Calculated properties

r2SCAN+rVV10 gives Ag1 Al1 Se4 Si1 (I-4, No. 82) a density of 4.67 g/cm³, an energy above competing phases of 43 meV/atom and a cohesive energy of 3.80 eV/atom.
r2SCAN gives He1 Mo20 W44 (Cm, No. 8) (non-spin-polarized) a density of 16.33 g/cm³, a cohesive energy of 7.04 eV/atom and a states at Fermi level of 0.478 per eV per atom.
r2SCAN predicts that Al4 Co1 Pr1 (Pmma, No. 51) has a density of 4.80 g/cm³, an energy above competing phases of 3 meV/atom and a states at Fermi level of 0.24 per eV per atom.
rev-vdW-DF2 predicts that Sb1 Te1 (P-3m1, No. 164) has a density of 6.38 g/cm³, an energy above competing phases of 1 meV/atom and a states at Fermi level of 0.02 per eV per atom.
r2SCAN+rVV10 gives Al1 Be3 Ni4 (P4/mmm, No. 123) a density of 6.33 g/cm³, a cohesive energy of 4.85 eV/atom and a states at Fermi level of 0.314 per eV per atom.
HSE06 predicts that Ca23PbGe4O32 (Cmmm) has a density of 3.82 g/cm³ and an energy above competing phases of 89 meV/atom.
r2SCAN gives BaGe2P2 (P42mc) a density of 4.57 g/cm³, an energy above competing phases of -21 meV/atom and a cohesive energy of 3.94 eV/atom. Experiment gives it a density of 4.6 g/cm³ (single crystal, measured density).
r2SCAN predicts that B2 La3 N3 Ni2 (I4/mmm, No. 139) has a density of 7.06 g/cm³, an energy above competing phases of 12 meV/atom, a cohesive energy of 5.92 eV/atom and a states at Fermi level of 0.35 per eV per atom. As measured, it has a density of 6.942 g/cm³ (tetragonal, calculated from X-ray cell).
r2SCAN+rVV10 predicts that Co1 Ta1 Te3 (P2_1/m, No. 11) has a density of 7.99 g/cm³, an energy above competing phases of 44 meV/atom, a cohesive energy of 4.47 eV/atom and a states at Fermi level of 0.31 per eV per atom.
LDA predicts that Ga2 Sn1 Te1 (I-42d, No. 122) has a density of 5.60 g/cm³, an energy above competing phases of 49 meV/atom and a states at Fermi level of 0.00 per eV per atom.
r2SCAN+rVV10 predicts that Bi4GeTe7 (P-3m1) has a density of 7.44 g/cm³, an energy above competing phases of 11 meV/atom and a cohesive energy of 2.87 eV/atom. Experiment gives Bi4GeTe7 (P-3m1) a density of 7.638 g/cm³ (trigonal, calculated from X-ray cell).
r2SCAN+rVV10 gives MgHgZn2Se4 (I-42m) a density of 5.62 g/cm³, an energy above competing phases of 29 meV/atom and a cohesive energy of 2.91 eV/atom.
r2SCAN predicts that Cu1 Na2 Se4 Ta1 (P-42m, No. 111) has a density of 3.48 g/cm³, an energy above competing phases of 38 meV/atom and a cohesive energy of 3.97 eV/atom.
r2SCAN predicts that Er1 P1 Rh1 (Pnma, No. 62) has a density of 10.02 g/cm³, an energy above competing phases of 29 meV/atom and a states at Fermi level of 0.56 per eV per atom.
r2SCAN+rVV10 predicts that MgHgTe2 (P-4m2) has a density of 5.86 g/cm³, an energy above competing phases of 15 meV/atom and a cohesive energy of 2.47 eV/atom.
r2SCAN gives C2 Ga1 Nb4 (Cmcm, No. 63) a density of 7.91 g/cm³, an energy above competing phases of 26 meV/atom, a cohesive energy of 6.85 eV/atom and a states at Fermi level of 0.42 per eV per atom.
r2SCAN gives Ba3Ga3NbSi2O14 (P321) a density of 5.03 g/cm³, an energy above competing phases of -14 meV/atom and a cohesive energy of 5.93 eV/atom.
r2SCAN predicts that hexagonal close-packed Mg (non-spin-polarized) has a density of 1.79 g/cm³, a cohesive energy of 1.71 eV/atom and a states at Fermi level of 0.365 per eV per atom. Experimentally, Mg (P63/mmc) has a density of 1.8 g/cm³ and a cohesive energy of 146 kJ/mol (sublimation enthalpy).
r2SCAN predicts that In2Ga4O9 (P-3c1) has a density of 6.80 g/cm³, an energy above competing phases of 51 meV/atom and a cohesive energy of 4.74 eV/atom.
r2SCAN gives ZrTiC2 (C2/m) (no spin) a density of 5.80 g/cm³, a cohesive energy of 7.31 eV/atom and a states at Fermi level of 0.132 per eV per atom.
r2SCAN+rVV10 predicts that Ba4 O10 Ti3 (Cmce, No. 64) has a density of 5.65 g/cm³, an energy above competing phases of 21 meV/atom and a cohesive energy of 6.48 eV/atom.
r2SCAN+rVV10 gives KBiMgCl6 (P-31c) a density of 3.08 g/cm³, an energy above competing phases of 19 meV/atom and a cohesive energy of 3.27 eV/atom.
r2SCAN gives PbB2Se4 (P21/c) a density of 5.56 g/cm³, an energy above competing phases of 79 meV/atom and a cohesive energy of 3.88 eV/atom.
r2SCAN predicts that Sc3TeS (Pnma) has a density of 4.68 g/cm³, an energy above competing phases of 29 meV/atom, a cohesive energy of 4.84 eV/atom and a states at Fermi level of 0.66 per eV per atom.
r2SCAN+U predicts that Ge3 Mn2 O8 (C2/m, No. 12) has a density of 5.43 g/cm³ and an energy above competing phases of 4 meV/atom.
r2SCAN+U gives Fe2 O6 Sr1 (P-31m, No. 162) a density of 4.39 g/cm³ and an energy above competing phases of 94 meV/atom.
PBEsol predicts that Co1 Sc2 Zr1 (Pnma, No. 62) has a density of 5.13 g/cm³, an energy above competing phases of 16 meV/atom and a states at Fermi level of 1.17 per eV per atom.
r2SCAN+rVV10 gives As3 Se4 (C2/m, No. 12) a density of 5.54 g/cm³, an energy above competing phases of 123 meV/atom, a cohesive energy of 2.86 eV/atom and a states at Fermi level of 0.23 per eV per atom.
r2SCAN gives Mn1 Pd1 Te4 (C2/m, No. 12) a density of 7.10 g/cm³, an energy above competing phases of 25 meV/atom, a cohesive energy of 3.08 eV/atom and a states at Fermi level of 0.40 per eV per atom.
r2SCAN+rVV10 gives In1 Se4 Ta2 (Imm2, No. 44) a density of 7.72 g/cm³, a cohesive energy of 5.13 eV/atom and a states at Fermi level of 0.37 per eV per atom.
r2SCAN+U predicts that Cr1 Li1 O6 Si2 (C2/c, No. 15) has a density of 3.43 g/cm³ and an energy above competing phases of -8 meV/atom.
r2SCAN+U+rVV10 gives ZnAu2O4 (I41/amd) a density of 9.00 g/cm³ and an energy above competing phases of 112 meV/atom.